Calculated properties

| crystal | symmetry | functional | electronic density of states at the Fermi level N(EF) [per eV per atom] |
|---|---|---|---|
| La2Au4Ga3Sn | P-4m2 | DFT (r2SCAN) | 0.46 |